DFT results

Calculations on a free pair of neutral krypton and lead atoms (lowest electronic state found, relative to the separate atoms) with scalar-relativistic MP2 (remark: not checked against measurements; lacks spin-orbit coupling, which matters here) yield an interaction energy (1.8 Å apart) of 13.50 eV, an interaction energy (2 Å apart) of 6.618 eV, an interaction energy (2.2 Å apart) of 3.167 eV, an interaction energy (2.4 Å apart) of 1.436 eV, an interaction energy (2.6 Å apart) of 0.584 eV and an interaction energy (2.8 Å apart) of 0.181 eV.
Calculations on the reactant-side complex (gas-phase ligand exchange, MoOCl3 + SiH(CH3)3 → MoH(O)Cl2 + SiCl(CH3)3) (doublet) with ωB97X-D3(BJ) yield a Si-Cl distance (bond that the reaction forms) of 3.50 Å and a Si-Cl Mayer bond order (bond that the reaction forms) of 0.03.
With ωB97X-D3(BJ), we obtain for gaseous CHF2Br⁻ (doublet, in loosely held pieces, anion of: bromodifluoromethane) a Hirshfeld spin population on each F atom of 0.11 and a Hirshfeld spin population on the Br atom of 0.01.
Calculations on Mo(CO)6 adsorbed on β-Si3N4(0001) with 6.0 Si-H and 6.0 NH per nm² (1.50 nm² cell) with ωB97M-V//r2SCAN+rVV10 (remark: not checked against measurements) yield a molecular adsorption energy (negative if bound) of -0.54 eV.
With PBEsol on r2SCAN geometries, we obtain for an extra Ru atom in amorphous HfSiO4 (charge 0, mean over cells' lowest sites) (remark: not checked against measurements; a learned potential made the glass) a solution energy (against bulk Ru) of 4.15 eV and a solution energy (against a free Ru atom) of -3.62 eV.
Calculations on gaseous SnCl2(OH2) (name: aquadichlorotin) with ωB97M-V without VV10//ωB97X-D3(BJ) (remark: not checked against measurements) yield a mean static electronic polarizability of 11.8 Å³.
Calculations on an unsupported (101) nanosheet comprising 8 cationic layers of m-HfO2 (P21/c) (with 2 H2O taken up on each face per 41 Å² cell) with r2SCAN+rVV10 (remark: this method missed its lab check) yield a surface energy (mean of both faces, relative to the crystal and free H2O at 0 K) of 0.47 J/m2 and an energy change from the bare film (per H2O taken up, negative if favorable) of -2.104 eV.
With PBEsol, we obtain for monoclinic Hf0.5Zr0.5O2 (P21/c) with uncompensated O vacancies on 3.12% of O sites (clamped to the polar phase's (111) plane at 0% biaxial strain, in its own lowest orientation, one quasi-random Hf16Zr16O62 cell) (remark: not checked against measurements; the monoclinic phase is strongly distorted) a mean static permittivity (at fixed strain) of 25.7, a static permittivity normal to the film (at fixed strain, with its long axis at about 55° to the film's normal, its twofold axis at about 55° to the film's normal and the normal within its acute angle) of 22.3, a mean optical permittivity of 5.60, a lowest principal static permittivity (at fixed strain) of 17.3, a middle principal static permittivity (at fixed strain) of 24.1 and a highest principal static permittivity (at fixed strain) of 35.6.
With LAK on r2SCAN geometries, we obtain for an In atom (bonded to 6 O; 3.02 Å from the defect) at interstitial H (charge -1; as a hydroxyl; nearest metals Ga at 2.3 Å, Ga at 2.5 Å, Zn at 2.8 Å, In at 2.9 Å and In at 3.0 Å) in amorphous InGaZnO4 (remark: such values missed their lab check, which had only other elements; a learned potential made the glass; it may ionize in a larger cell; metals trap two of the electrons, and in HSE06 such forms are almost never as stable as charge +1; includes a lasting rearrangement of the glass) a quadrupole coupling C_Q of ¹¹⁵In of -169 MHz.
Calculations on Ruddlesden-Popper Sr2TiO4 (stress-free, space group I4/mmm) with r2SCAN+rVV10 (remark: not checked against measurements) yield a share of O in the valence band edge of 0.97 and a share of Ti in the conduction band edge of 0.95.
Calculations on [Hg(C3H4N2)(OH)(H2O)2]⁺(aq) (seesaw, singlet, ligand bound by 1 ring N, protonated at ring N; ligand, in any protonation state: imidazole) with ωB97M-V/SMD//B3LYP-D4 with 12 explicit outer waters yield a total intrinsic atomic orbital charge on the outer waters of 0.09 e.
With PBEsol ΔSCF on r2SCAN+rVV10 geometries, we obtain for a surface Ti atom (bonded to 5 N, and to O of the adsorbate; 0.1 Å below the adsorbate-free surface's top heavy atom; one of 3 alike) beside intact adsorbed tricarbonyl(1,3-cyclohexadiene)ruthenium on bare TiN(100) (coverage 0.86 per nm²) (remark: its lab check passed, but had no case like this; its calibration, in a metal, may not carry over) a core-level Ti 2p3/2 binding energy (from the Fermi level, calibrated to one measured line) of 454.90 eV.
With r2SCAN, we obtain for Cu2SnTe3 (space group Imm2) (r2SCAN structure, axes a < c < b) (remark: without dispersion, so weakly bound layers or chains may lie too far apart; its Fermi surface is small, so slight doping could change this greatly; it has a gap, or nearly one, in some functional, so may be no metal) a ballistic conductance per area (across the (111) plane) of 0.0354 ×10¹⁵ S/m².
With r2SCAN ΔSCF on HSE06 geometries, we obtain for a Si atom (bonded to 2 Si at 2.36 to 2.37 Å and 2 Ge at 2.40 Å; 7.4 Å into the Si0.5Ge0.5 from the Si0.5Ge0.5/SiO2 interface at the channel's lower face) in a stack of Si0.5Ge0.5(001) channel strained to Si with HfO2/SiO2 as gate dielectric (remark: atoms' shifts narrowly missed their lab check; one small model of the interface; the alloy is an ordered stand-in; the frozen core made Si's shifts 12% too large in test molecules) a core-level Si 2p binding-energy shift (relative to the mean line inside the Si0.5Ge0.5) of 0.07 eV.
Calculations on V_O defect in the interface region of a-HfO2 on a-In3GaZn2O8 (2.9 Å into the amorphous In3GaZn2O8 from interface 1, total charge 0, reaction: the O vacancy + H2 → 2 H on its cations) with RPBE (remark: one path at one site in one model; not checked against measurements) yield a reverse barrier of 1.00 eV.
With PW6B95-D3(BJ)//ωB97X-D3(BJ), we obtain for the gas-phase formation of Co(CH3O)(CO)3 and CH3CHCH2 from Co(CH2CHCH2)(CO)3 and CH3OH by protonolysis (remark: the same calculation in ωB97M-V missed its lab check on transition metals' reaction enthalpies) a reaction enthalpy at 298 K of 25.8 kJ/mol.
Calculations on Cu substituting for Ru at the basal ⟨a⟩ edge dislocation in Ru (space group P63/mmc, no. 194) (Burgers vector 1/3⟨11-20⟩, line along ⟨1-100⟩, glide plane (0001), one defect per 9.3 Å of line) with PBEsol yield a distance from Cu to its nearest atom (at the core) of 2.48 Å, a Löwdin charge of Cu (at the core) of 0.58 e, a distance of its best site from the core's centre of 2.3 Å and an excess Voronoi volume of its best site in the clean core of -2.1 %.
Calculations on SiHCl(ads) → SiH(ads) + Cl(ads) on Si-terminated NbSi2(10-12) with rev-vdW-DF2 (remark: this method missed its lab check; the saddle is mainly another motion than the bond's breaking) yield an activation barrier from the adsorbed reactant of 0.37 eV.
Calculations on the gas-phase reaction SnEt4 + H2S → SnEt3(SH) + C2H6 with transition-state theory on CCSD(T)//PBE0-D3(BJ) (remark: not checked against measurements; the barrier from the reactants' complex may be much higher) yield a log10 of the rate per molecule in s⁻¹ under 100 Pa of the co-reactant (200 °C) of -13.6, a log10 of the rate per molecule in s⁻¹ under 100 Pa of the co-reactant (300 °C) of -10.7 and a log10 of the rate per molecule in s⁻¹ under 100 Pa of the co-reactant (400 °C) of -8.7.
With ωB97X-D3(BJ), we obtain for gaseous TeCl(NMe2) (name: chloro(dimethylamido)tellurium) a Hirshfeld charge on the Te atom of 0.26 e, a Hirshfeld charge on the Cl atom of -0.20 e and a Hirshfeld charge on the dimethylamido ligand of -0.06 e.
Calculations on epsilon1-Cu3Ge (space group Pmmn) (with the a axis shorter than b) with PBEsol (remark: not checked against measurements) yield a ballistic conductance per area (across the (111) plane) of 0.797 ×10¹⁵ S/m² and a ballistic conductance per area (mean over all planes) of 0.790 ×10¹⁵ S/m².
With HSE06-D3(BJ)//r2SCAN+rVV10 with a ωB97M-V cluster correction, we obtain for the etch step (*O)Si(OH)3 + HF(g) → *OH + SiF(OH)3(g) (HF breaking the last Si-O back bond; once the site has reacted with 1 H2O) on hydroxylated α-quartz SiO2(0001) (9.7 geminal silanols/nm²) (1.44 nm² cell) (remark: r2SCAN+rVV10 missed its lab check on barriers) an activation barrier (from the adsorbed state) of 1.24 eV, a transition-state energy (relative to the separated reactants) of 0.96 eV, a reverse barrier (from the adsorbed products) of 1.73 eV and an overall barrier (largest rise from any state to a later one, desorption included) of 1.24 eV.
With ωB97M(2)//PBE0-D3(BJ), we obtain for the gas-phase reaction Al(CH3CH(CH2)CH3)2(N(CH3)2) → Al(CH3CH(CH2)CH3)(N(CH3)2) + CH3CH(CH2)CH3 (remark: not checked against measurements) a reaction enthalpy at 298 K of 337.4 kJ/mol.
With PBE0-D3(BJ) on r2SCAN+rVV10 geometries, we obtain for the reaction Si-N + H2 → Si-H + H-N of one molecule with one Si-N bond in Si2N2O in non-crystalline form (lowest found in a search over such bonds) (remark: barely checked against measurements; a learned potential made the glass; probably about 0.2 eV too low, to judge by coupled cluster on molecules) a transition-state energy (relative to the free gas and the empty glass) of 0.97 eV.
Calculations on a free-standing (011) film of 8 cation layers cut from polar orthorhombic (Pca21) Hf0.5Zr0.5O2 (polar axis c, Hf and Zr in alternate planes, bare, faces named by its polarization as cut) with r2SCAN on r2SCAN+rVV10 geometries (remark: not checked against measurements; the film left that phase as it relaxed, and what it became depends on the search) yield an excess energy per surface area (mean of both faces, relative to the crystal) of 1.400 J/m², an energy relative to the bulk monoclinic (P21/c) phase of 463.9 meV per cation and a vacuum level at the polarization's positive face minus that at its negative face of 0.00 eV.
With PBEsol on HSE06 geometries, we obtain for the point defect C_B in zinc-blende BN (charge 0, spin 1/2, about C3v symmetry, nucleus: B with 4 N at 1.49 to 1.58 Å, 2.82 Å from the atom with the most spin, mean of 3 alike) (remark: this charge is never the stable one) an isotropic ¹¹B hyperfine coupling a of -4.64 MHz, an axial ¹¹B hyperfine coupling b (A∥ = a + 2b) of 1.08 MHz, a quadrupole coupling eQVzz/h of ¹¹B of -0.73 MHz and a net spin on the atom (in its Voronoi cell) of 0.005 electrons.
Calculations on a Zn atom (bonded to 4 O at 1.93 to 2.05 Å) in In-Ga-Zn oxide (amorphous, 4:2:3 metal atomic ratio) (defect-free, quenched sample 1) with r2SCAN with semicore states (remark: such values missed their lab check; a learned potential made the glass) yield a quadrupole coupling C_Q of ⁶⁷Zn of -17.6 MHz.
With r2SCAN, we obtain for an O vacancy holding one H in amorphous In-Ga-Zn oxide (In:Ga:Zn = 2:3:1) (charge +1, with H bonded to Ga at 1.60 Å, In at 2.31 Å, and 2.58 Å from the nearest O) (remark: a learned potential made the glass; this method's wavenumbers just missed their lab check) a highest harmonic wavenumber of H of 1708 cm-1 and a Bader charge of H of -0.46 e.
Calculations on removal of one neutral chlorine atom from WClBr4⁺ in vacuum to leave WBr4⁺ with ωB97M-V//ωB97X-D3(BJ) (remark: not checked against measurements; far from the other functionals) yield a dissociation energy at 0 K of 1.96 eV.
With PBEsol + Boltzmann transport with a constant relaxation time, we obtain for BaSi2 (space group P6/mmm, no. 191) (r2SCAN structure) (remark: the same calculation in r2SCAN missed its lab check on Hall coefficients for a constant mean free path; the lattice has imaginary phonons at 295 K in one or more functionals; so anisotropic that a polycrystal's value can lie far from the mean) an ordinary weak-field Hall coefficient at 295 K (negative if electron-like) (field along a) of -1.09 ×10⁻¹⁰ m³/C, an ordinary weak-field Hall coefficient at 295 K (negative if electron-like) (field along c) of -0.692 ×10⁻¹⁰ m³/C and an ordinary weak-field Hall coefficient at 295 K (negative if electron-like) (averaged over directions) of -0.958 ×10⁻¹⁰ m³/C.
Calculations on one NH3 molecule in Si4O5N2 in non-crystalline form (at one cell's lowest site, centred 2.41 Å from the nearest atom of the undisturbed glass, closest contact H to O 1.53 Å, at rest) with r2SCAN+rVV10 (remark: a learned potential made the glass; bonds of the glass change) yield a Bader charge of the molecule of 0.01 e, a longest bond length in the molecule of 1.050 Å, a largest displacement of an atom of the glass of 0.93 Å and a strain energy of the glass of 1.99 eV.
Calculations on the gas-phase dissociative ionization e⁻ + WO(NMe2)2 → WO(NMe2)⁺ + NMe2 + 2 e⁻ with B2GP-PLYP-D3(BJ)//ωB97X-D3(BJ) (remark: not checked against measurements; a ground state's spin is unsure) yield a thermochemical threshold energy at 0 K of 11.42 eV.